DFT results

We ran r2SCAN+rVV10 shifted to the HSE06 gap on Rb<sub>4</sub>Te<sub>2</sub>S<sub>5</sub> (space group Cm) and found that its RI (long-wavelength limit) is 2.02, its high-frequency relative permittivity is 4.09, its real part of the complex refractive index at 589 nm is 2.14, its long-wavelength Δn is 0.286, its birefringence at 589 nm is 0.335 and its photon energy hν at the 1 per micron onset of direct absorption is 2.38 eV.
We ran r2SCAN shifted to the HSE06 gap on AgC4PN4F2 (space group Pbcm) and found that its RI (long-wavelength limit) is 1.60, its high-frequency relative permittivity is 2.55, its real part of the complex refractive index at 589 nm is 1.62, its long-wavelength Δn is 0.072, its birefringence at 589 nm is 0.077 and its Abbe number is 35.
When C4H10O6Zn (space group C2/c) is calculated with r2SCAN+rVV10 shifted to the HSE06 gap, the RI (long-wavelength limit) is 1.56, the high-frequency relative permittivity is 2.43, the real part of the complex refractive index at 589 nm is 1.57, the long-wavelength Δn is 0.135, the birefringence at 589 nm is 0.141 and the Abbe number is 66.
We ran r2SCAN+U+rVV10 shifted to the HSE06 gap on PbMnH<sub>2</sub>Cl<sub>8</sub> (space group C2/m) and found that its RI (long-wavelength limit) is 2.08, its high-frequency relative permittivity is 4.33, its real part of the complex refractive index at 589 nm is 2.30, its long-wavelength Δn is 0.190, its birefringence at 589 nm is 0.263 and its photon energy hν at the 1 per micron onset of direct absorption is 1.83 eV.
We ran r2SCAN+rVV10 shifted to the HSE06 gap on PtSe<sub>2</sub> (space group R-3m) and found that its RI (long-wavelength limit) is 3.80, its high-frequency relative permittivity is 14.4, its real part of the complex refractive index at 589 nm is 5.16, its long-wavelength Δn is 0.522, its birefringence at 589 nm is 1.982 and its photon energy hν at the 1 per micron onset of direct absorption is 1.37 eV.
When TlMgAsO<sub>4</sub>·6H<sub>2</sub>O (space group Pmn2<sub>1</sub>) is calculated with r2SCAN+rVV10 shifted to the HSE06 gap, the RI (long-wavelength limit) is 1.63, the high-frequency relative permittivity is 2.64, the real part of the complex refractive index at 589 nm is 1.65, the long-wavelength Δn is 0.007, the birefringence at 589 nm is 0.008 and the Abbe number is 46.
We ran r2SCAN shifted to the HSE06 gap on orthorhombic Ag₂PbSiS₄ (space group I222, #23) and found that its RI (long-wavelength limit) is 2.71, its high-frequency relative permittivity is 7.36, its real part of the complex refractive index at 589 nm is 2.99, its long-wavelength Δn is 0.042, its birefringence at 589 nm is 0.204 and its photon energy hν at the 1 per micron onset of direct absorption is 1.80 eV.
When C<sub>4</sub>H<sub>4</sub>ILiO<sub>5</sub> (space group P2<sub>1</sub>/c) is calculated with r2SCAN+rVV10 shifted to the HSE06 gap, the RI (long-wavelength limit) is 1.75, the high-frequency relative permittivity is 3.06, the real part of the complex refractive index at 589 nm is 1.80, the long-wavelength Δn is 0.269, the birefringence at 589 nm is 0.308 and the Abbe number is 18.
We ran r2SCAN+rVV10 shifted to the HSE06 gap on Tl<sub>4</sub>InCl<sub>5</sub> (space group I4) and found that its RI (long-wavelength limit) is 2.19, its high-frequency relative permittivity is 4.78, its real part of the complex refractive index at 589 nm is 2.33, its long-wavelength Δn is 0.010, its birefringence at 589 nm is 0.021 and its Abbe number is 9.1.
We ran r2SCAN+rVV10 shifted to the HSE06 gap on Ca<sub>5</sub>Sb<sub>2</sub>Te<sub>2</sub> (space group Cmce) and found that its RI (long-wavelength limit) is 2.88, its high-frequency relative permittivity is 8.29, its real part of the complex refractive index at 589 nm is 3.49, its long-wavelength Δn is 0.140, its birefringence at 589 nm is 0.477 and its photon energy hν at the 1 per micron onset of direct absorption is 1.72 eV.
We ran r2SCAN+rVV10 shifted to the HSE06 gap on Na<sub>2</sub>SrP<sub>2</sub>S<sub>6</sub>·8H<sub>2</sub>O (space group C2/c) and found that its RI (long-wavelength limit) is 1.85, its high-frequency relative permittivity is 3.42, its real part of the complex refractive index at 589 nm is 1.89, its long-wavelength Δn is 0.050, its birefringence at 589 nm is 0.052 and its Abbe number is 26.
When Li<sub>4</sub>VN<sub>3</sub> (space group Ibca) is calculated with r2SCAN shifted to the HSE06 gap, the RI (long-wavelength limit) is 2.38, the high-frequency relative permittivity is 5.66, the real part of the complex refractive index at 589 nm is 2.53, the long-wavelength Δn is 0.137, the birefringence at 589 nm is 0.139 and the Abbe number is 12.
We ran r2SCAN shifted to the HSE06 gap on TmMo<sub>2</sub>SbO<sub>9</sub> (space group C2/c) and found that its RI (long-wavelength limit) is 2.06, its high-frequency relative permittivity is 4.23, its real part of the complex refractive index at 589 nm is 2.12, its long-wavelength Δn is 0.038, its birefringence at 589 nm is 0.044 and its Abbe number is 24.
We ran r2SCAN+U+rVV10 shifted to the HSE06 gap on Tl<sub>2</sub>VBr<sub>4</sub>Cl<sub>2</sub> (space group C2/m) and found that its RI (long-wavelength limit) is 2.38, its high-frequency relative permittivity is 5.66, its real part of the complex refractive index at 589 nm is 2.96, its long-wavelength Δn is 0.149, its birefringence at 589 nm is 0.525 and its photon energy hν at the 1 per micron onset of direct absorption is 1.89 eV.
When SrGdAgS<sub>3</sub> (space group C2/m) is calculated with r2SCAN shifted to the HSE06 gap, the RI (long-wavelength limit) is 2.43, the high-frequency relative permittivity is 5.92, the real part of the complex refractive index at 589 nm is 2.61, the long-wavelength Δn is 0.025, the birefringence at 589 nm is 0.056 and the photon energy hν at the 1 per micron onset of direct absorption is 2.46 eV.
We ran r2SCAN+rVV10 shifted to the HSE06 gap on CuAlBr<sub>3</sub>Cl (space group P1) and found that its RI (long-wavelength limit) is 1.83, its high-frequency relative permittivity is 3.33, its real part of the complex refractive index at 589 nm is 1.86, its long-wavelength Δn is 0.028, its birefringence at 589 nm is 0.031 and its Abbe number is 36.
We ran r2SCAN+rVV10 shifted to the HSE06 gap on TlGdZnSe<sub>3</sub> (space group Cmcm) and found that its RI (long-wavelength limit) is 2.64, its high-frequency relative permittivity is 6.99, its real part of the complex refractive index at 589 nm is 2.86, its long-wavelength Δn is 0.063, its birefringence at 589 nm is 0.076 and its photon energy hν at the 1 per micron onset of direct absorption is 2.80 eV.
When LiPbAuS<sub>2</sub> (space group P2/c) is calculated with r2SCAN shifted to the HSE06 gap, the RI (long-wavelength limit) is 2.81, the high-frequency relative permittivity is 7.89, the real part of the complex refractive index at 589 nm is 3.14, the long-wavelength Δn is 0.210, the birefringence at 589 nm is 0.258 and the photon energy hν at the 1 per micron onset of direct absorption is 2.53 eV.
When KTlFeCl<sub>5</sub> (space group C2/c) is calculated with r2SCAN+U+rVV10 shifted to the HSE06 gap, the RI (long-wavelength limit) is 1.85, the high-frequency relative permittivity is 3.40, the real part of the complex refractive index at 589 nm is 1.94, the long-wavelength Δn is 0.078, the birefringence at 589 nm is 0.119 and the photon energy hν at the 1 per micron onset of direct absorption is 2.75 eV.
When BaEuAg<sub>2</sub>Te<sub>2</sub>F<sub>2</sub> (space group P4mm) is calculated with r2SCAN shifted to the HSE06 gap, the RI (long-wavelength limit) is 2.35, the high-frequency relative permittivity is 5.52, the real part of the complex refractive index at 589 nm is 2.50, the long-wavelength Δn is 0.015, the birefringence at 589 nm is 0.027 and the photon energy hν at the 1 per micron onset of direct absorption is 2.70 eV.
When Na<sub>3</sub>GdI<sub>6</sub> (space group C2) is calculated with r2SCAN+rVV10 shifted to the HSE06 gap, the RI (long-wavelength limit) is 1.87, the high-frequency relative permittivity is 3.49, the real part of the complex refractive index at 589 nm is 1.91, the long-wavelength Δn is 0.005, the birefringence at 589 nm is 0.006 and the Abbe number is 26.
We ran r2SCAN shifted to the HSE06 gap on HgIr2S4 (space group Fd-3m) and found that its RI (long-wavelength limit) is 3.21, its high-frequency relative permittivity is 10.3, its real part of the complex refractive index at 589 nm is 3.83, its photon energy hν at the 1 per micron onset of direct absorption is 2.14 eV, its calculated absorption onset relative to the band gap is 0.27 eV and its photon energy hν at the 10 per micron onset of direct absorption is 2.38 eV.
When K<sub>2</sub>Cu<sub>2</sub>TeO<sub>6</sub> (space group C2/m) is calculated with r2SCAN shifted to the HSE06 gap, the RI (long-wavelength limit) is 1.81, the high-frequency relative permittivity is 3.29, the real part of the complex refractive index at 589 nm is 1.86, the long-wavelength Δn is 0.251, the birefringence at 589 nm is 0.304 and the Abbe number is 23.
We ran r2SCAN+rVV10 shifted to the HSE06 gap on AgUBr<sub>6</sub> (space group P-31m) and found that its RI (long-wavelength limit) is 2.09, its high-frequency relative permittivity is 4.35, its real part of the complex refractive index at 589 nm is 2.31, its long-wavelength Δn is 0.132, its birefringence at 589 nm is 0.313 and its photon energy hν at the 1 per micron onset of direct absorption is 2.26 eV.